Computed values

Calculations on 3R-MoSSe (-3% (0001) biaxial strain, out-of-plane dimension fixed) with PBE+D3(BJ) yield an average nearest-neighbour interatomic distance of 2.423 angstrom, a minimum distance from Mo to its nearest neighbors of 2.381 angstrom and a longest Mo–X distance (X = first-shell neighbor) of 2.507 angstrom.